Simulation summary

InGa3P4 in Cm, (010) surface, 5.9 Å film
functional: PBE0@PBE
conduction band minimum below the vacuum level: 4.4 eV